Computed values

## perovskite lanthanum lutetium oxide(1 0 0) slab
DFT (r2SCAN) results
ionization energy: 5.46 eV

## Cu2NiAlS4 [I-4]
DFT (r2SCAN) results
volume: 17.8 Å³/atom